According to mBJ, cubic perovskite potassium nickel trifluoride (ε_[110] = +2.4%, uniaxial) (remark: doubtful) has an electron band mass of 3.00 m0.

At the PET-MAD-S 1.6 (machine-learned potential) level, B$_{5}$N$_{4}$P in R3m, rhombohedral shows an E$_{form}$ of -0.8 eV per atom.

At the DFT-PBE level, Ca$_{4}$Ni$_{4}$Ge$_{3}$ in Cmcm, orthorhombic shows an E$_{form}$ of -0.5 eV per atom.

According to GFN1-xTB (tight binding), NbW3S7Se in P3m1 (+1% uniaxial strain along [1-100]) has a mean atomic volume of 17 Å³ per atom.